Simulation summary

revPBE0 run on beta-cristobalite silica in I-42d, no. 122, shear strain of +2.25% between the [100] and [001] directions finished: computed energy gap = 8.42 eV [experiment: unstrained SiO2 (phase not stated): band gap = 9.0 eV (300 K)]
PBEsol run on tetragonal Pt5ZnSi in P4/mmm, no. 123 finished: computed energy gap = 0.00 eV
OFR2 run on cubic manganese(III) fluoride in Pm-3m, no. 221, without spin polarization finished: computed energy gap = 0.00 eV
r2SCAN run on hexagonal Zr5BSn3 in P6_3/mcm, no. 193, uniaxially strained by -0.5% along [1-100] finished: computed energy gap = 0.00 eV